Simulation summary

compound & symmetry & method & optical dielectric constant (real part, 633 nm) & imaginary part of the dielectric function at 633 nm \\
\hline
Mo$_{2}$Rh$_{3}$Ir$_{3}$ & No. 6 & DFT-r2SCAN & 11 & 49 \\